Simulation summary

harmonic transition-state theory on rev-vdW-DF2 run on cyclo[CH(O)CHCHCHCHCH]* → C₆H₆* + O* on Ru(0001) (remark: this method missed its lab check on barriers) finished: log10 of the forward rate coefficient in s⁻¹ at 200 °C = 8.2, log10 of the forward rate coefficient in s⁻¹ at 300 °C = 9.1, log10 of the forward rate coefficient in s⁻¹ at 400 °C = 9.7, log10 of the reverse rate constant in s⁻¹ at 300 °C, per site at unit coverages = -4.0
harmonic transition-state theory on r2SCAN+rVV10//rev-vdW-DF2 run on the reaction MoH((CH3)3CN)2Cl* → Mo((CH3)3CN)2Cl* + H* on Mo(110) (remark: the same calculation in rev-vdW-DF2 missed its lab check on barriers; a ligand is bound by another atom than usual) finished: log10 of the forward rate coefficient in s⁻¹ at 200 °C = 7.8, log10 of the forward rate coefficient in s⁻¹ at 300 °C = 8.7, log10 of the forward rate coefficient in s⁻¹ at 400 °C = 9.4